{"formula": "Ca3Ga3Si2TaO14", "sg": "P321", "case": "N substituting for O (next to 1 Ga and 1 Si), 1 in 28", "xc": "r2SCAN meta-GGA", "a [Å]": 8.139, "unit cell dimension c [Å]": 4.977, "mean distance between the dopant and its 2 nearest neighbours [Å]": 1.809, "volumetric strain based on volume per atom [%]": 0.677}
{"formula": "Sn3Ge3Si4", "sg": "Cm", "case": "P substituting for Ge (next to 1 Ge, 1 Si and 2 Sn), 1 in 9", "xc": "HSE06 hybrid DFT", "calculated largest gap near E_F [eV]": 0.648, "calculated energy separation between the highest filled and lowest empty states [eV]": 0.000}